GaInCo4Y4 (space group #5) | r2SCAN+rVV10 | magnetic moment 0.19 Bohr magnetons per atom
MoZrTi2Te8 (space group #10), 2D sheet, number of layers: 2 | rVV10 (remark: not the ground state) | magnetic moment 0.11 Bohr magnetons per atom
Ni4CuPt2Rh (space group #139) | r2SCAN+rVV10 | magnetic moment 0.57 Bohr magnetons per atom
Ru2USi2 (space group #139), (100) facet, 6.2 Å slab | DFT-r2SCAN (remark: not the ground state) | magnetic moment 0.54 Bohr magnetons per atom
Ni4FeZr (space group #216) | WC | magnetic moment 0.62 Bohr magnetons per atom
orthorhombic EuI2 (space group #61), (001) facet, 8.1 Å slab | DFT-PBEsol | magnetic moment 2.33 Bohr magnetons per atom
Cs2MoOBr5 (space group I4mm) | DFT-PBEsol | magnetic moment 0.11 Bohr magnetons per atom
IrFe5 (space group #123) | HISS | magnetic moment 2.65 Bohr magnetons per atom
CoMnCa2Ba2N4 (space group #8) | DFT-PBEsol | magnetic moment 0.21 Bohr magnetons per atom
NiPSe3 (space group #12), 2D sheet, number of layers: 2 | r2SCAN+rVV10 (remark: not the ground state) | magnetic moment 0.40 Bohr magnetons per atom
Co2TiSe3 (space group #11), 2D sheet, number of layers: 2 | DFT-r2SCAN | magnetic moment 0.64 Bohr magnetons per atom
CuMg2As2O8 (space group #2), (001) facet, 18.6 Å slab | optB88-vdW | magnetic moment 0.08 Bohr magnetons per atom
InFe2Ti (space group #123), (110) facet, 6.4 Å slab | DFT-PBEsol (remark: doubtful) | magnetic moment 0.70 Bohr magnetons per atom
VScO3 (space group #148), (10-11) facet, 8.5 Å slab | AM05 | magnetic moment 0.40 Bohr magnetons per atom
CrTl2F6 (space group #164), (11-20) facet, 8.7 Å slab | WC | magnetic moment 0.22 Bohr magnetons per atom
RhRuCa2O6 (space group #12), (110) facet, 11.9 Å slab | DFT-PBEsol | magnetic moment 0.06 Bohr magnetons per atom
Fe2Rh3Cu (space group P-3m1), (10-10) surface, 3.6 Å film | DFT-HSE06 | magnetic moment 1.73 Bohr magnetons per atom
Rh2FeGe (space group #139) | DFT-PBEsol | magnetic moment 0.93 Bohr magnetons per atom; vs lab value: Rh2FeGe (L21 type, tetragonally distorted, I4/mmm): saturation moment per atom 0.547 μB (77 K, in 3 kOe field, may be unsaturated)
Co2FeHf6N6 (space group #69) | DFT-r2SCAN (remark: doubtful) | magnetic moment 0.10 Bohr magnetons per atom
Mn3Co4Ga (space group I4/mmm) | r2SCAN+rVV10 | magnetic moment 1.52 Bohr magnetons per atom
Co2ZrP2 (space group #139), (100) facet, 7.3 Å slab | DFT-PBEsol | magnetic moment 0.00 Bohr magnetons per atom
MnCuGa (space group P-6m2), (11-20) surface, 10.2 Å film | DFT-HSE06 | magnetic moment 1.33 Bohr magnetons per atom
CoAuK2O4 (space group #38), (010) facet, 4.4 Å slab | DFT-PBEsol | magnetic moment 0.25 Bohr magnetons per atom
Al4CuZnO8 (space group #216) | DFT-r2SCAN | magnetic moment 0.07 Bohr magnetons per atom